DFT results

clean (1̄11) surface of monoclinic HfO₂, one impact of a neutral 25 eV C atom, normal incidence, aimed 0.1 Å from the highest Hf atom, on a line passing 1.69 Å from O at the top and 0.10 Å from Hf 0.9 Å below the top, slab at 0 K / RPBE molecular dynamics (remark: not checked against measurements; one trajectory, not a mean) / max. C depth relative to the highest host atom (positive below, negative above) -0.24 angstrom / maximum kinetic energy of any recoiling slab atom 5.60 eV